crystal & symmetry & functional & remark & mixing enthalpy with respect to I-42m SnHg$_3$S$_4$ and I-42m SnCd$_3$S$_4$ [meV per atom] \\
\hline
SnCdHg$_2$S$_4$ & I-4, #82 & DFT (r2SCAN) & doubtful: the cell and its end members may not have kept one structure & 1.594 \\